Computed values

Formula & Case & Functional & Remark & Harmonic wavenumber (intensity-weighted mean) [cm-1] \\
\hline
hydroxylated (101) face of α-cristobalite SiO2 with 4.9 OH nm⁻² present as single silanols & band of the rock of CH3 bonded to O (6 modes per cell) at the reacting site after the step O-H* + Si(nPr)(OMe)3 → O-Si(OMe)3* + C3H8, 1.6 nm² cell & DFT (PBEsol) & such values missed their lab check in r2SCAN+rVV10; the product may have lower forms & 1161 \\